DFT results

Calculations on ordered CsI1.5Br0.5 (Cm) with HSE06 yield a mass density of 3.543 g cm⁻³, an average nearest-neighbor distance ⟨d_NN⟩ of 3.230 Å, an a of 9.754 Å, a lattice parameter b of 7.166 Å, a unit cell dimension c of 9.748 Å and a conventional unit cell angle β of 92.33 deg.
Calculations on Li4Y3LuPt4Ge4 (P-43m) with HSE06 yield a mass density of 9.446 g cm⁻³, an average nearest-neighbor distance ⟨d_NN⟩ of 2.786 Å, an a of 6.470 Å, an average distance d_avg from Lu to the 8 nearest atoms of 2.772 Å and an average distance d_avg from Y to the 8 nearest atoms of 2.811 Å.
With HSE06, we obtain for Mg3SnSTeSe2 (Cm) a mass density of 4.590 g cm⁻³, an average nearest-neighbor distance ⟨d_NN⟩ of 2.704 Å, an a of 13.20 Å, a lattice parameter b of 3.989 Å, a unit cell dimension c of 7.108 Å and a conventional unit cell angle β of 100.2 deg.
Calculations on Au4InSn2Sb (Pmm2) with r2SCAN yield a mass density of 11.90 g cm⁻³, an average nearest-neighbor distance ⟨d_NN⟩ of 2.806 Å, an average distance d_avg from In to the 7 nearest atoms of 2.983 Å and an average distance d_avg from Sn to the 7 nearest atoms of 2.993 Å.
Calculations on In2Ga2Al2P3Sb2As (P1) with r2SCAN yield a mass density of 4.578 g cm⁻³, an average nearest-neighbor distance ⟨d_NN⟩ of 2.481 Å, an a of 7.135 Å, a lattice parameter b of 7.145 Å, a unit cell dimension c of 7.985 Å and an average distance d_avg from In to the 4 nearest atoms of 2.641 Å.
Calculations on Na5CuN2 (I4/mmm) with r2SCAN yield a mass density of 1.866 g cm⁻³, an average nearest-neighbor distance ⟨d_NN⟩ of 2.162 Å, an a of 6.710 Å, a unit cell dimension c of 8.165 Å, an average distance d_avg from Cu to the 2 nearest atoms of 1.845 Å and an average distance d_avg from Na to the 2 nearest atoms of 2.352 Å.
Calculations on LiAl2Pt3Pd6 (C2/m) with r2SCAN yield a mass density of 12.27 g cm⁻³, an average nearest-neighbor distance ⟨d_NN⟩ of 2.691 Å, an a of 9.512 Å, a lattice parameter b of 5.447 Å, a unit cell dimension c of 6.713 Å and a conventional unit cell angle β of 90.56 deg.
Calculations on ordered Rb0.75K0.25Cl2 (P1) with PBEsol yield a mass density of 2.364 g cm⁻³, an average nearest-neighbor distance ⟨d_NN⟩ of 2.683 Å, an a of 6.401 Å, a lattice parameter b of 6.402 Å, a unit cell dimension c of 10.18 Å and an average distance d_avg from K to the 7 nearest atoms of 3.248 Å.
With r2SCAN, we obtain for ordered Y2Ni4Al0.5Ga0.5Ge3 (I-42m) a mass density of 7.158 g cm⁻³, an average nearest-neighbor distance ⟨d_NN⟩ of 2.496 Å, an a of 5.677 Å, a unit cell dimension c of 19.55 Å, an average distance d_avg from Ga to the 4 nearest atoms of 2.390 Å and an average distance d_avg from Al to the 4 nearest atoms of 2.387 Å.
With r2SCAN, we obtain for Co6Ge2Si (P-62m) a mass density of 8.586 g cm⁻³, an average nearest-neighbor distance ⟨d_NN⟩ of 2.365 Å, an a of 6.592 Å, a unit cell dimension c of 2.708 Å and an average distance d_avg from Co to the 12 nearest atoms of 2.551 Å.
Calculations on Hf2ZrSnSeS7 (P1) with r2SCAN+rVV10 yield a mass density of 5.115 g cm⁻³, an average nearest-neighbor distance ⟨d_NN⟩ of 2.546 Å, an a of 7.335 Å, a lattice parameter b of 7.343 Å, a unit cell dimension c of 7.381 Å and an average distance d_avg from Se to the 3 nearest atoms of 2.692 Å.
With r2SCAN, we obtain for ordered Mg0.25Cd0.25Hg0.5Te0.875Se0.125 (I4mm) a mass density of 7.709 g cm⁻³, an average nearest-neighbor distance ⟨d_NN⟩ of 2.933 Å, an a of 5.946 Å, a unit cell dimension c of 24.95 Å, an average distance d_avg from Te to the 6 nearest atoms of 3.036 Å and an average distance d_avg from Se to the 6 nearest atoms of 2.952 Å.
Calculations on ZnPb2Sn2Te5 (Cm) with PBEsol yield a mass density of 7.035 g cm⁻³, an average nearest-neighbor distance ⟨d_NN⟩ of 2.932 Å and an average distance d_avg from Zn to the 6 nearest atoms of 3.152 Å.
With PBEsol, we obtain for ordered EuRhAl4Si1.5Ge0.5 (I4mm) a mass density of 5.167 g cm⁻³, an average nearest-neighbor distance ⟨d_NN⟩ of 2.539 Å, an a of 5.875 Å, a unit cell dimension c of 16.43 Å, an average distance d_avg from Si to the 5 nearest atoms of 2.536 Å and an average distance d_avg from Ge to the 5 nearest atoms of 2.567 Å.
With r2SCAN, we obtain for Ge3Pb5 (Fmm2) a mass density of 7.617 g cm⁻³, an average nearest-neighbor distance ⟨d_NN⟩ of 2.673 Å, an a of 8.902 Å, a lattice parameter b of 9.213 Å, a unit cell dimension c of 13.33 Å and an average distance d_avg from Pb to the 4 nearest atoms of 2.898 Å.
With r2SCAN, we obtain for TiNbTa8Mo2 (P-1) a mass density of 14.06 g cm⁻³, an average nearest-neighbor distance ⟨d_NN⟩ of 2.764 Å, an a of 5.424 Å, a lattice parameter b of 5.432 Å, a unit cell dimension c of 7.319 Å and an average distance d_avg from Nb to the 8 nearest atoms of 2.842 Å.
With PBEsol, we obtain for CaLa3Pt2Si2 (Pm) a mass density of 7.627 g cm⁻³, an average nearest-neighbor distance ⟨d_NN⟩ of 2.719 Å, an a of 5.569 Å, a lattice parameter b of 4.320 Å, a unit cell dimension c of 8.377 Å and a conventional unit cell angle β of 102.6 deg.
Calculations on Sc2NiPtPd2ZnCd (I212121) with r2SCAN yield a mass density of 9.575 g cm⁻³, an average nearest-neighbor distance ⟨d_NN⟩ of 2.736 Å, an a of 5.895 Å, a lattice parameter b of 5.895 Å, a unit cell dimension c of 14.66 Å and an average distance d_avg from Pt to the 12 nearest atoms of 2.844 Å.
With PBEsol, we obtain for Co3Ni3In2 (Fmmm) a mass density of 9.635 g cm⁻³, an average nearest-neighbor distance ⟨d_NN⟩ of 2.577 Å, an a of 7.274 Å, a lattice parameter b of 7.302 Å, a unit cell dimension c of 7.561 Å and an average distance d_avg from Ni to the 12 nearest atoms of 2.609 Å.
Calculations on CsKSiF6 (F-43m) with PBEsol yield a mass density of 3.331 g cm⁻³, an average nearest-neighbor distance ⟨d_NN⟩ of 2.008 Å, an a of 8.556 Å, an average distance d_avg from K to the 12 nearest atoms of 3.055 Å and an average distance d_avg from Cs to the 12 nearest atoms of 3.055 Å.
With r2SCAN, we obtain for NbMoW12Al2 (C2/m) a mass density of 16.04 g cm⁻³, an average nearest-neighbor distance ⟨d_NN⟩ of 2.710 Å, an a of 14.83 Å, a lattice parameter b of 4.476 Å, a unit cell dimension c of 7.756 Å and a conventional unit cell angle β of 100.0 deg.
Calculations on BaMgBi2O5 (Immm) with HSE06 yield a mass density of 8.207 g cm⁻³, an average nearest-neighbor distance ⟨d_NN⟩ of 2.256 Å, an a of 3.827 Å, a lattice parameter b of 5.931 Å, a unit cell dimension c of 11.76 Å and an average distance d_avg from Bi to the 7 nearest atoms of 2.455 Å.
With HSE06+D3, we obtain for In3Al3Se2Te4 (Cm) a mass density of 4.670 g cm⁻³, an average nearest-neighbor distance ⟨d_NN⟩ of 2.628 Å, an a of 18.89 Å, a lattice parameter b of 4.052 Å, a unit cell dimension c of 10.59 Å and a conventional unit cell angle β of 106.3 deg.
With HSE06, we obtain for CuAg2InTiSe4 (P-42m) a mass density of 5.106 g cm⁻³, an average nearest-neighbor distance ⟨d_NN⟩ of 2.549 Å, an a of 6.424 Å, a unit cell dimension c of 5.972 Å, an average distance d_avg from Ag to the 4 nearest atoms of 2.710 Å and an average distance d_avg from Cu to the 4 nearest atoms of 2.471 Å.